Calculated properties

Formula & Space group & System & Functional & Remark & Result \\
\hline
bare W(110) versus amorphous Si3N4 with surface densities of 4.3 nm⁻² NH2 and 4.3 nm⁻² NH & - & initial uptake of triethylaluminium after the inhibitor (dimethylamino)trimethylsilane (100 Pa; a full layer wherever it stays), at 10 Pa precursor & transition-state theory on optB88-vdW//r2SCAN+rVV10 (no better than guessing on published processes) & r2SCAN+rVV10 missed its lab check on sticking probabilities; first steps on ideal surfaces, not a film's selectivity; one patch of a glass that a learned potential made; the slab has a lower form; this approach missed its lab check on selectivity; uptake on W(110) is rough & log10 of the W(110)/Si3N4 uptake rate ratio at 150 °C -6.5; log10 of the W(110)/Si3N4 uptake rate ratio at 250 °C -6.3; log10 of the W(110)/Si3N4 uptake rate ratio at 350 °C -5.6 \\
one Sn atom on defect-free freestanding single-layer 1H-WS2 & - & adatom at its binding site & r2SCAN+rVV10 & - & electrons lost by Sn according to Bader charge analysis 0.27 e; Hirshfeld atomic spin moment, Sn 1.40 μ_B; net spin moment 2 μ_B; nearest-neighbour Sn–S distance 2.57 angstrom \\
NH2/NbSi2(10-12) adlayer system with Si termination & - & in-plane cell area 1.53 nm² & optB88-vdW//rev-vdW-DF2 & not checked against measurements; the surface itself rearranges & ΔEf per adsorbate at 7.8 nm^-2 vs. NH3(g) and H2(g), mean -0.82 eV; ΔEf per adsorbate at 9.8 nm^-2 vs. NH3(g) and H2(g), mean -0.69 eV; ΔEf per adsorbate at 11.7 nm^-2 vs. NH3(g) and H2(g), mean -0.56 eV; ΔEf per adsorbate at 13.7 nm^-2 vs. NH3(g) and H2(g), mean -0.45 eV \\
bare Ru(0001) surface & - & reaction Ru(cymene)(chd) → C16H21Ru* + H* (by C-H scission; Ru(cymene)(chd) = (1,3-cyclohexadiene)(p-cymene)ruthenium) at a full inhibitor layer of acetylacetone (enol) (bound by Hacac → C5H7O2* + ½ H2; 2.5 per nm²), lateral cell area 1.57 nm², under 10 Pa of gas & transition-state theory on rev-vdW-DF2//r2SCAN+rVV10 & not checked against measurements; a spectator ligand has slipped on or left its metal; other bonds change too; the inhibitors move aside, over an unknown barrier; with estimated vibrations & common logarithm of the rate coefficient for the reverse process (per second) at 250 °C 1.3 \\
cubic Al3Sc & Pm-3m & substitutional Cr on the Al site at a superlattice intrinsic stacking fault on the (111) plane, R = 1/3[-1-12] & r2SCAN & - & μ(Cr) at the nearest site to the fault plane 3.46 μ_B; m_Cr away from the fault (bulk-like site) 3.56 μ_B \\
gas-phase negative ion formation via e⁻ + TaH2F → TaH2⁻ + F & - & - & CCSD(T)//ωB97X-D3(BJ) & not checked against measurements; a ground state's spin is unsure & reaction threshold energy from thermochemistry at 0 K 5.85 eV \\
non-crystalline In–Ga–Zn oxide with [In]:[Ga]:[Zn] = 1:3:2 & - & O atom (bonded to 2 In and 2 Zn; 3.72 Å from the defect) at interstitial H (charge -1; as a hydroxyl; nearest metals Zn at 2.5 Å, In at 2.7 Å, Ga at 2.8 Å, In at 2.8 Å and In at 3.0 Å) & HSE06 on r2SCAN geometries & such values missed their lab check; a learned potential made the glass; metals trap two of the electrons, and in HSE06 such forms are almost never as stable as charge +1; includes a lasting rearrangement of the glass & NQCC C_Q for ¹⁷O 2.55 MHz \\
zincblende AlP & - & Sn_P defect, q = -1, defect density 1×10²⁰ cm⁻³, without phonon-carrier scattering & PBEsol (partly with r2SCAN force constants) + T-matrix and Boltzmann transport & the same calculation in r2SCAN missed its lab check on dopants that give free carriers; the defect's scattering is probably a little low & mean phonon-defect scattering rate τ⁻¹ at 1 THz from the force-constant perturbation VK alone 0.075 ns⁻¹; mean phonon-defect scattering rate τ⁻¹ at 1.5 THz from the force-constant perturbation VK alone 0.46 ns⁻¹; mean phonon-defect scattering rate τ⁻¹ at 2 THz from the force-constant perturbation VK alone 2.1 ns⁻¹; mean phonon-defect scattering rate τ⁻¹ at 3 THz from the force-constant perturbation VK alone 71 ns⁻¹; mean phonon-defect scattering rate τ⁻¹ at 4 THz from the force-constant perturbation VK alone 100 ns⁻¹; mean phonon-defect scattering rate τ⁻¹ at 6 THz from the force-constant perturbation VK alone 63 ns⁻¹ \\
gaseous Si(NEtMe)(OMe)3 & - & name: (ethylmethylamino)trimethoxysilane & binary-encounter-Bethe (BEB) theory on Hartree-Fock orbitals with an ωB97M-V threshold & not checked against measurements & electron collisional ionisation rate coefficient in a Maxwellian plasma with kT_e = 2 eV 4.5e-16 m³/s; electron collisional ionisation rate coefficient in a Maxwellian plasma with kT_e = 3 eV 3.6e-15 m³/s; electron collisional ionisation rate coefficient in a Maxwellian plasma with kT_e = 5 eV 2.5e-14 m³/s; electron collisional ionisation rate coefficient in a Maxwellian plasma with kT_e = 10 eV 1.5e-13 m³/s \\
monoclinic (P21/c) HfO2 with Al on 12.5% of the cation sites and compensating vacancies on 3.12% of the O sites, with the dopants filling adjacent cation planes in turn, normal to the polar phase's a axis & - & supercell of Hf28Al4O62, σij = 0 for all components & HSE06 & not checked against measurements & average high-frequency dielectric constant ε∞ 4.10 \\
non-crystalline In–Ga–Zn oxide with [In]:[Ga]:[Zn] = 2:2:1 & - & O atom (neighbours Ga at 1.82 Å (which has 4 O), Zn at 2.04 Å (5 O), In at 2.20 Å (6 O)), sample 1, generated by quenching, no defect introduced, smeared by 1 eV, energy axis anchored to the peak position measured for ZnO & LAK with a full core hole on r2SCAN geometries & not checked against measurements; a learned potential made the glass & O K-edge XAS peak cross-section (1st of 3 peaks) 1.14 Mb; oxygen K-edge photoabsorption cross section at peak 2 of 3 0.89 Mb; O K-edge XANES peak cross-section (peak 3 of 3) 0.27 Mb \\
amorphous SiBCN with 8% H (modelled as Si28B24N54C8H10) & - & one He atom, at one cell's lowest site, centred 3 Å from the nearest atom of the undisturbed glass, closest contact He to H 3.01 Å, at rest & r2SCAN+rVV10 & the glass is a bond-switching model & harmonic wavenumber ν̃ of the highest-frequency guest mode in a rigid glass matrix 120 1/cm; harmonic wavenumber ν̃ of the 2nd highest guest mode in a rigid glass matrix 80 1/cm \\
MoBr3(ads) on Mo(321) & - & - & detailed balance with unit sticking on RPBE//rev-vdW-DF2 & the same calculation in rev-vdW-DF2 missed its lab check on binding energies; some starts fell apart, so it may be short-lived & log10 k_des (s⁻¹) at 200 °C -24.5; log10 k_des (s⁻¹) at 300 °C -17.1; log10 k_des (s⁻¹) at 400 °C -11.9 \\
H-covered Si(100)-p(2×1) with all dimers doubly occupied (one H per dimer Si) & - & O atom (bonded to 2 Si of the surface) of reacted RuO4 (split into O2Ru (on Si) and 2 × O (on Si)), surface concentration Γ = 0.85 nm⁻² & HSE06 ΔSCF on r2SCAN+rVV10 geometries & not checked against measurements; other products may be lower & O 1s core-level shift with respect to Ru-bound O in gaseous RuO4 -3.64 eV \\
gaseous Fe(CO)3(N2) & - & name: tricarbonyl(dinitrogen)iron & ωB97M-V//ωB97X-D3(BJ) & spin-contaminated & energy of the relaxed anion relative to the anion at the neutral geometry -0.44 eV \\
w-AlN:Sc with Sc at 33.3% of cation sites & - & (0001) film, equibiaxial strain -3%, one SQS realization (Al32Sc16N48), single polarization domain & PBEsol & not checked against measurements & elastic constant C11 319 GPa; elastic constant C12 165 GPa; elastic constant C13 137 GPa; elastic constant C33 271 GPa; elastic constant C44 73 GPa \\
perovskite SrTiO3 with 1 W for Ti and 1 Sr vacancy in 8 formula units & - & lowest arrangement found, stress-free, space group R3, pseudocubic axes a ≤ b ≤ c, single domain at 0 K and fixed strain & r2SCAN+rVV10 with PBEsol's Born charges and ε∞ & this method missed its lab check; seems to include a switch that may be irreversible; the cell is polar, so this may be a frozen ferroelectric's response; omits the quantum motion that keeps real SrTiO3 non-polar & effective dielectric constant along the c axis over a ±1 MV/cm field range 224; ΔPc at 1 MV/cm (E ∥ c, stiffer sense) 8.31 μC/cm²; stored energy per unit volume at 1 MV/cm applied along c in the stiffer sense 3.81 J/cm³; field-induced polarization at 1 MV/cm along c (softer field polarity) 31.22 μC/cm²; volumetric energy density stored on charging to 1 MV/cm along c with the softer bias polarity 10.56 J/cm³ \\
gas-phase reaction between SiCl(CH3)3 and SiH3 yielding Si(CH3)3 and SiH3Cl by abstraction & - & - & ωB97M-V//ωB97X-D3(BJ) & this method missed its lab check on activation energies & ΔH‡(298 K) relative to separated reactants on the doublet surface 93.0 kJ mol⁻¹ \\
reaction CF3C(O)2CHC(CF3)O* → hfac* + O* on Rh(211) & - & hfac: hexafluoroacetylacetonate & r2SCAN+rVV10//rev-vdW-DF2 & the same calculation in rev-vdW-DF2 missed its lab check; the slab's lower magnetic state isn't used & Ea from the adsorbed reactant 0.62 eV \\
cyclo[CH(SiH)CHCHCHCH] on Ru/Si-terminated RuSi(110) in the CsCl structure type & - & - & r2SCAN+rVV10//rev-vdW-DF2 & the same calculation in rev-vdW-DF2 missed its lab check & formation energy taking SiH4(g), CH4(g) and H2(g) as reference states 4.79 eV \\
an isolated pair of neutral He and Ar atoms & - & lowest electronic state found, relative to the separate atoms & scalar-relativistic CCSD(T) & the same calculation in r2SCAN missed its lab check on noble gases' repulsion below 80 eV & interatomic potential at 2 Å 0.610 eV; interatomic potential at 2.2 Å 0.274 eV; interatomic potential at 2.4 Å 0.118 eV; interatomic potential at 2.6 Å 0.047 eV; interatomic potential at 2.8 Å 0.016 eV \\
CH2CO* + O* → CHCO* + OH* on Ni(111) & - & - & harmonic transition-state theory on r2SCAN+rVV10//rev-vdW-DF2 & the same calculation in rev-vdW-DF2 missed its lab check on barriers & log10 of the forward rate constant in s⁻¹ at 200 °C, per site at unit coverages 4.0; log10 of the forward rate constant in s⁻¹ at 300 °C, per site at unit coverages 5.7; log10 of the forward rate constant in s⁻¹ at 400 °C, per site at unit coverages 6.8; log10 of the reverse rate constant in s⁻¹ at 300 °C, per site at unit coverages 2.0 \\
monoclinic HfO2 & P2_1/c & O_i-O_i pair, C1 geometry, q = -2 & HSE06 at r2SCAN's lattice & - & O–O bond length at the defect 1.410 angstrom \\
Co(CH2CCH2)* → Co* + CH2CCH2* on the Co(0001) surface & - & - & harmonic transition-state theory on RPBE//rev-vdW-DF2 & the program warned about an electronic state & log10 of the forward rate constant in s⁻¹ at 200 °C 9.2; log10 of the forward rate constant in s⁻¹ at 300 °C 9.8; log10 of the forward rate constant in s⁻¹ at 400 °C 10.3; log10 of the reverse rate constant in s⁻¹ at 300 °C, per site at unit coverages 10.5 \\
Hf0.5Zr0.5O2 in the polar orthorhombic Pca2_1 phase & - & (111) epitaxial film, biaxial strain of +3%, alloy modelled by one Hf16Zr16O64 SQS, spatially uniform switching where the spacer layers turn polar and the polar layers turn into spacers & LDA & not checked against measurements; another path to the same state is lower & transition-state energy for polarization switching, relative to the initial polar state 92.4 meV per formula unit \\
θ-Al2O3 & - & V_O defect, charge -1, spin 1/2, on the O site with 3 Al at a mean 1.79 Å, about Cs symmetry, nucleus: O with 4 Al at 1.79 to 2.07 Å, 2.07 Å from the atom with the most spin, mean of 2 alike & PBEsol on HSE06 geometries & - & isotropic hyperfine parameter a for ¹⁷O -55.2 MHz; ¹⁷O anisotropic hfi parameter (A∥ − a)/2 -2.25 MHz; ¹⁷O quadrupolar coupling constant CQ -0.97 MHz; Voronoi atomic spin population ρ 0.027 electrons \\
bare NiAl(110) & - & surface Al atom (bonded to 6 Ni and 2 Al, and to O of the adsorbate; 0.4 Å above the adsorbate-free surface's top heavy atom) beside intact adsorbed SiMe3(OMe), coverage 1.08 per nm² & RPBE ΔSCF on r2SCAN+rVV10 geometries & its lab check passed, but had no case like this & Al 2p3/2 core-level shift with respect to the substrate line 0.44 eV \\
amorphous SiO2 with 4.1×10¹⁴ OH/cm² & - & bis(tert-butylimido)bis(dimethylamido)molybdenum adsorbed on a full inhibitor layer of trimethoxy(propyl)silane (bound by Si(nPr)(OMe)3 + H* → SiC5H13O2* + CH4O; 2.8 per nm²), A = 1.45 nm² per cell & r2SCAN+rVV10 & not checked against measurements; one patch of a glass that a learned potential made; the slab has a lower form & non-dissociative adsorption energy (negative if bound) -0.82 eV \\
O interstitial defect in a low-density amorphous InGaZnO4 network (4.75 g cm⁻³) & - & peroxo site (q = 0 geometry), O(1)–In 2.17/2.25 Å, O(2)–Zn 2.09 Å, O(2)–In 2.16 Å & DD-PBE0 & a learned potential made the glass; not checked against measurements, and a related check on crystals missed; one site in one model; includes a lasting rearrangement of the glass & charge-state transition level (0/2−) under the CBM 1.59 eV; charge-state transition level (0/2−) referenced to the VBM 2.72 eV \\
lanthanum- and titanium-doped Pca2_1 HfO2 with the two dopants on 12.5% and 6.25% of the cation sites respectively and 3.12% of the O sites vacant for charge compensation & - & zero stress, single Hf26La4Ti2O62 SQS cell, homogeneous polarization switching with polar and spacer layers interchanged & PBEsol & not checked against measurements; the polar phase is strongly distorted & total energy change on polarization reversal with the dopant configuration frozen 17.1 meV per formula unit; spontaneous polarisation along c, taken as half the switched charge 36.8 μC/cm² \\
antipolar orthorhombic Hf0.5Zr0.5O2 (space group Pbca) with substitutional yttrium at 6.25% of cation sites, charge-compensating vacancies at 1.56% of O sites and uncompensated vacancies at another 1.56% of O sites & - & no applied stress, one SQS realization with cell contents Hf15Zr15Y2O62 & PBEsol & not checked against measurements & pseudocubic lattice parameter, shortest axis 5.024 angstrom; pseudocubic lattice parameter bpc, with apc ≤ bpc ≤ cpc 5.074 angstrom; long-axis lattice parameter of the pseudocubic cell 5.244 angstrom \\
MoN(CO)3/β-Mo2N(001) (mixed Mo/N termination) & - & - & optB88-vdW//rev-vdW-DF2 & the same calculation in rev-vdW-DF2 missed its lab check & formation energy referenced to solid Mo and gas-phase CH4, H2O, NH3 and H2 3.33 eV \\